Computed values

La₅RuIn (P4/mmm) by r²SCAN => reflectance (λ = 450 nm) 55 %, reflectance (λ = 550 nm) 56 %, reflectance (λ = 633 nm) 59 %, reflectance (λ = 650 nm) 59 %
Y5Pd2Ag (I4/mcm) by r²SCAN => magnetization 0.036 T, spin polarisation P(E_F) 3 %
Ti₂V₂Ir (I4/mmm) by r²SCAN => magnetic moment per atom 0.0 μB per atom
Cs₃TeF (Pm3̄m) by r²SCAN+rVV10 => 5p-projected electron count per Cs site in the occupied bands 6.0, Cs 5p-band center vs. VBM (occupied states) -8.73 eV, 5s-projected electron count per Te site in the occupied bands 1.8, Te 5s-band center vs. VBM (occupied states) -8.87 eV, 5p-projected electron count per Te site in the occupied bands 5.3, Te 5p-band center vs. VBM (occupied states) -0.43 eV